{"formula": "ordered Hg0.5Mg0.5Se", "sg": "P6_3mc", "xc": "GGA-PBEsol", "ρ [g/cm3]": 5.762, "nearest-neighbor distance averaged over all atoms [Å]": 2.601, "cell length a [Å]": 4.287, "c-axis length [Å]": 13.87, "Mg-site bond length averaged over the 4 nearest neighbours [Å]": 2.585}
{"formula": "CdZnTe2", "sg": "P3m1", "case": "at 6 GPa", "xc": "GGA-PBE", "directionally averaged hole effective mass (harmonic mean) [mₑ]": 0.231}
{"formula": "Hf3O8Sn", "sg": "Pmm2", "case": "uniaxial strain ∥ [100]: +1%", "xc": "GGA-PBE", "V/N [Å³ per atom]": 11.5}
{"formula": "SSeZr", "case": "freestanding sheet", "xc": "rev-vdW-DF2", "remark": "doubtful", "electron affinity (EA) [eV]": 5.46}